MnCu4In (space group P6_3mc), (10-10)-oriented surface, 12.7 Å thick film by HSE12 (remark: doubtful: the result may have an error that comes from the set-up or the analysis) -> largest local spin magnetic moment μ_spin 4.545 μ_B